Calculations on the (010) Cs<sub>4</sub>RhO<sub>4</sub> surface (space group C2/m, No. 12) (13.2 Å film) with r²SCAN yield a mean distance to the nearest neighbour of 2.323 Å, a distance between the film's outermost nuclei of 12.34 Å and a shortest distance between two atoms of 1.862 Å. Calculations on Fe<sub>3</sub>Ni<sub>2</sub>Pt<sub>4</sub> (space group Imm2, No. 44) with PET-OMat-S (machine-learned potential) yield a formation energy of -0.2 eV per atom. With r²SCAN+rVV10, we obtain for the (100) W<sub>2</sub>CoPt surface (space group I4/mmm, No. 139) (5.6 Å film) a work function of 4.7 eV. With HSE, we obtain for Ca<sub>3</sub>Pt<sub>2</sub>Ga<sub>9</sub> (space group C2/m, No. 12) a density of states within about 0.4 eV of the Fermi level of 0.258 states/eV per atom. Calculations on the (001) surface of LaNiCu2 (space group P-1) (6.0 Å film) with HSE yield a work function of 3.9 eV. Calculations on the (010) Pd<sub>4</sub>Ag surface (space group Immm, No. 71) (7.8 Å film) with GGA-PBEsol yield a work function of 5.1 eV. With r²SCAN, we obtain for a neutral Mg-site vacancy (site 3 of 3) in CaMg<sub>6</sub>ZnO<sub>8</sub> (space group P4/mmm, No. 123) (32-atom cell) a mean outward shift of the defect site's first shell of neighbours of 0.149 Å and a largest shift of a host atom of 0.279 Å. Calculations on Hg incorporated on the Ga sublattice in Nb<sub>2</sub>GaC MAX phase (1 in 8) with optPBE-vdW yield a density of states within about 0.4 eV of the Fermi level of 0.421 states/eV per atom. Calculations on a neutral vanadium-site vacancy in Ta<sub>2</sub>V<sub>3</sub>Ni (space group R-3m, No. 166) (24-atom cell) with HSE yield a density of states within about 0.4 eV of the Fermi level of 0.774 states/eV per atom. With r²SCAN+D3(BJ)-ATM, we obtain for Zn<sub>2</sub>TiO<sub>4</sub> (space group P4<sub>3</sub>22, No. 95) a computed widest gap near the Fermi level of 2.786 eV and a computed gap between filled and empty levels of 2.786 eV. As measured, Zn2TiO4 (cubic inverse spinel, Fd-3m) has an optical gap of 3.56 eV (direct Tauc plot, phase assigned within multiphase powder, diffuse reflectance Tauc plot). With GGA-PBEsol, we obtain for Y<sub>2</sub>HfGa<sub>2</sub> (space group P4/mbm, No. 127) an elastic constant C44 of 66.94 GPa, a Poisson's ratio (Hill average) of 0.235, a longitudinal speed of sound in a polycrystal of 4.609 km/s, a transverse speed of sound in a polycrystal of 2.714 km/s and an elastic Debye temperature of 317.2 K. Calculations on neutral antisite Rh on the Al sublattice in Mg<sub>2</sub>Rh<sub>2</sub>Al (space group P4/mbm, No. 127) (40-atom cell) with GGA-PBEsol yield a density of states within about 0.4 eV of the Fermi level of 0.351 states/eV per atom.